| Crystal | Symmetry | Theory | Result |
|---|---|---|---|
| C4H6CuN8 | #14 | r2SCAN+rVV10 | electrons per atom (filled shells, Cu 3d) 9.3; band centre from the valence band top (filled shells, Cu 3d) -2.10 eV; electrons per atom (filled shells, C 2p) 2.1; band centre from the valence band top (filled shells, C 2p) -5.12 eV; electrons per atom (filled shells, N 2p) 3.9; band centre from the valence band top (filled shells, N 2p) -4.46 eV |
| TaMnRuSi | #216 | r²SCAN | electrons per atom (filled shells, Ta 5d) 3.9; band centre from the Fermi level (filled shells, Ta 5d) -3.64 eV; electrons per atom (filled shells, Mn 3d) 6.1; band centre from the Fermi level (filled shells, Mn 3d) -1.64 eV; electrons per atom (filled shells, Ru 4d) 7.4; band centre from the Fermi level (filled shells, Ru 4d) -3.59 eV |
| SrPdZn2Ga | Imm2 | r²SCAN | electrons per atom (filled shells, Ga 4p) 3.0; band centre from the Fermi level (filled shells, Ga 4p) -2.32 eV |
| C30H22N4O8 | #2 | r2SCAN+rVV10 | electrons per atom (filled shells, N 2p) 3.5; band centre from the valence band top (filled shells, N 2p) -5.27 eV |
| MgAg5Zn2Ga | Cmc21 | r²SCAN | electrons per atom (filled shells, Ag 4d) 9.8; band centre from the Fermi level (filled shells, Ag 4d) -5.17 eV; electrons per atom (filled shells, Zn 3d) 10; band centre from the Fermi level (filled shells, Zn 3d) -7.61 eV; electrons per atom (filled shells, Ga 4s) 1.5; band centre from the Fermi level (filled shells, Ga 4s) -6.31 eV |
| La3Ir2Pd2Si4 | #71 | r²SCAN | electrons per atom (filled shells, Pd 4d) 9.2; band centre from the Fermi level (filled shells, Pd 4d) -3.64 eV; electrons per atom (filled shells, Si 3p) 2.9; band centre from the Fermi level (filled shells, Si 3p) -3.29 eV |
| Rb3Mn2Se4 | #15 | r2SCAN+rVV10 | electrons per atom (filled shells, Rb 4p) 6.0; band centre from the Fermi level (filled shells, Rb 4p) -10.82 eV; electrons per atom (filled shells, Mn 3d) 5.3; band centre from the Fermi level (filled shells, Mn 3d) -2.67 eV; electrons per atom (filled shells, Se 4p) 5.1; band centre from the Fermi level (filled shells, Se 4p) -1.93 eV |
| Er2Ni3B6 | #65 | r²SCAN | electrons per atom (filled shells, Er 5d) 2.1; band centre from the Fermi level (filled shells, Er 5d) -3.89 eV; electrons per atom (filled shells, Ni 3d) 8.7; band centre from the Fermi level (filled shells, Ni 3d) -2.67 eV; electrons per atom (filled shells, B 2p) 2.6; band centre from the Fermi level (filled shells, B 2p) -4.34 eV |
| ZrWGe | #62 | r²SCAN | electrons per atom (filled shells, Zr 4d) 3.1; band centre from the Fermi level (filled shells, Zr 4d) -2.56 eV; electrons per atom (filled shells, W 5d) 5.0; band centre from the Fermi level (filled shells, W 5d) -2.85 eV; electrons per atom (filled shells, Ge 4s) 1.3; band centre from the Fermi level (filled shells, Ge 4s) -9.99 eV |
| C22H32N4O4 | #2 | r2SCAN+rVV10 | electrons per atom (filled shells, N 2p) 3.9; band centre from the valence band top (filled shells, N 2p) -5.66 eV |
| Pt14CuGe | #65 | r²SCAN | electrons per atom (filled shells, Pt 5d) 8.9; band centre from the Fermi level (filled shells, Pt 5d) -3.32 eV; electrons per atom (filled shells, Cu 3d) 9.7; band centre from the Fermi level (filled shells, Cu 3d) -2.34 eV; electrons per atom (filled shells, Ge 4s) 1.5; band centre from the Fermi level (filled shells, Ge 4s) -9.42 eV |
| Ti5Te | #189 | r²SCAN | electrons per atom (filled shells, Ti 3d) 3.0; band centre from the Fermi level (filled shells, Ti 3d) -1.37 eV; electrons per atom (filled shells, Te 5s) 1.6; band centre from the Fermi level (filled shells, Te 5s) -13.50 eV; electrons per atom (filled shells, Te 5p) 4.3; band centre from the Fermi level (filled shells, Te 5p) -5.64 eV |
| MnSbTe2I | #12 | r2SCAN+rVV10 | electrons per atom (filled shells, Mn 3d) 5.4; band centre from the valence band top (filled shells, Mn 3d) -3.18 eV; electrons per atom (filled shells, Sb 5s) 1.9; band centre from the valence band top (filled shells, Sb 5s) -8.83 eV; electrons per atom (filled shells, Sb 5p) 2.7; electrons per atom (filled shells, Te 5s) 1.9 |
| La2RhSi | #11 | r²SCAN | electrons per atom (filled shells, Si 3p) 2.9; band centre from the Fermi level (filled shells, Si 3p) -2.38 eV |
| Y13Ag2 | #2 | r²SCAN | electrons per atom (filled shells, Y 4d) 2.1; band centre from the Fermi level (filled shells, Y 4d) -0.95 eV; electrons per atom (filled shells, Ag 4d) 9.7; band centre from the Fermi level (filled shells, Ag 4d) -5.00 eV |
| V2Ir3Pt3 | Pm | r²SCAN | electrons per atom (filled shells, V 3d) 3.8; band centre from the Fermi level (filled shells, V 3d) -2.68 eV; electrons per atom (filled shells, Ir 5d) 7.9; band centre from the Fermi level (filled shells, Ir 5d) -3.76 eV; electrons per atom (filled shells, Pt 5d) 8.8; band centre from the Fermi level (filled shells, Pt 5d) -4.52 eV |
| VRhGa2 | #123 | r²SCAN | electrons per atom (filled shells, Ga 4p) 2.2; band centre from the Fermi level (filled shells, Ga 4p) -4.15 eV |
| HfZrTi | P-6m2 | r²SCAN | electrons per atom (filled shells, Hf 5d) 2.9; band centre from the Fermi level (filled shells, Hf 5d) -1.73 eV; electrons per atom (filled shells, Zr 4d) 3.3; band centre from the Fermi level (filled shells, Zr 4d) -1.61 eV; electrons per atom (filled shells, Ti 3d) 2.9; band centre from the Fermi level (filled shells, Ti 3d) -1.25 eV |
| RbNa2LiH4 | #63 | r²SCAN | electrons per atom (filled shells, Rb 4p) 6.0; band centre from the valence band top (filled shells, Rb 4p) -10.41 eV; electrons per atom (filled shells, H 1s) 1.6; band centre from the valence band top (filled shells, H 1s) -0.93 eV |
| Rh2TeO6 | #136 | r²SCAN | electrons per atom (filled shells, Rh 4d) 7.2; band centre from the valence band top (filled shells, Rh 4d) -2.87 eV; electrons per atom (filled shells, Te 5s) 0.8; band centre from the valence band top (filled shells, Te 5s) -11.53 eV; electrons per atom (filled shells, Te 5p) 1.3; band centre from the valence band top (filled shells, Te 5p) -7.68 eV |
| ScRuAl4 | Pmma | r²SCAN | electrons per atom (filled shells, Sc 3d) 1.8; band centre from the Fermi level (filled shells, Sc 3d) -1.86 eV; electrons per atom (filled shells, Ru 4d) 7.8; band centre from the Fermi level (filled shells, Ru 4d) -2.63 eV; electrons per atom (filled shells, Al 3p) 2.2; band centre from the Fermi level (filled shells, Al 3p) -3.44 eV |
| PdTe2Se2 | #12 | r2SCAN+rVV10 | electrons per atom (filled shells, Pd 4d) 9.1; band centre from the Fermi level (filled shells, Pd 4d) -3.91 eV; electrons per atom (filled shells, Te 5s) 1.9; band centre from the Fermi level (filled shells, Te 5s) -11.66 eV; electrons per atom (filled shells, Te 5p) 3.8; band centre from the Fermi level (filled shells, Te 5p) -3.56 eV |
| Hg2SiO4 | #70 | r2SCAN+rVV10 | electrons per atom (filled shells, Hg 5d) 9.8; band centre from the valence band top (filled shells, Hg 5d) -5.06 eV; electrons per atom (filled shells, Si 3p) 0.9; band centre from the valence band top (filled shells, Si 3p) -4.26 eV; electrons per atom (filled shells, O 2p) 5.2; band centre from the valence band top (filled shells, O 2p) -2.90 eV |
| Y3Ni8Pt | R3m | r²SCAN | electrons per atom (filled shells, Y 4d) 2.4; band centre from the Fermi level (filled shells, Y 4d) -2.63 eV; electrons per atom (filled shells, Ni 3d) 8.8; band centre from the Fermi level (filled shells, Ni 3d) -1.77 eV; electrons per atom (filled shells, Pt 5d) 9.1; band centre from the Fermi level (filled shells, Pt 5d) -2.92 eV |